DFT results

| Formula | Space group | Case | Functional | Result | measured |
|---|---|---|---|---|---|
| TaTc | Pm-3m | (211) surface | r2SCAN | work function 3.9 eV | - |
| SrSiTeO<sub>6</sub> | P312, #149 | - | r2SCAN | lattice thermal conductivity in its best direction at 300 K by the Boltzmann equation in r2SCAN 12.84 W/(m K); rise in the lattice thermal conductivity in r2SCAN at 300 K with one isotope of each element 1.29 % | - |
| B2 GdAl(110) | - | - | r2SCAN | work function 3.6 eV | - |
| SrInBi | Pnma, #62 | - | r2SCAN+rVV10 | volume 35 Å³/atom | - |
| Rb<sub>3</sub>Au<sub>4</sub> | Cmcm, #63 | - | a search for other structures (r2SCAN+rVV10, from learned potentials' guesses) | height above the crystal of the lowest other structure that a search finds 9 meV per atom | - |
| Ca<sub>4</sub>Bi<sub>2</sub>O<sub>9</sub> | P-3c1, #165 | - | r2SCAN | lattice thermal conductivity along a at 300 K by the Boltzmann equation in r2SCAN 6.17 W/(m K); lattice thermal conductivity along b at 300 K by the Boltzmann equation in r2SCAN 6.17 W/(m K); lattice thermal conductivity along c at 300 K by the Boltzmann equation in r2SCAN 5.36 W/(m K); free path beyond which half of the heat is carried at 300 K by the Boltzmann equation in r2SCAN 77.0 nm; mean lattice thermal conductivity with one isotope of each element at 300 K by the Boltzmann equation in r2SCAN 5.96 W/(m K); share of the heat-carrying phonons' scattering that is by four-phonon collisions at 300 K by the Boltzmann equation in r2SCAN 3.4 % | - |
| CaZn2O3 | Cmc21 | - | Boltzmann equation in r2SCAN | share of the lattice thermal conductivity that is tunnelling between modes at 300 K by the Boltzmann equation in r2SCAN 4.11 %; ratio of the best direction's lattice thermal conductivity to the worst's at 300 K by the Boltzmann equation in r2SCAN 1.48; lattice thermal conductivity in its worst direction at 300 K by the Boltzmann equation in r2SCAN 7.25 W/(m K); mean width of the phonons, as a share of their frequency, at 300 K by the Boltzmann equation in r2SCAN 2.09 %; mean lattice thermal conductivity at 300 K by the Boltzmann equation in r2SCAN 8.86 W/(m K) | - |
| θ-Ni2Si | P63/mmc | (11-20) surface, no spin | r2SCAN | work function 5.1 eV | Ni2Si (Pnma): work function = 4.79 eV (polycrystal) |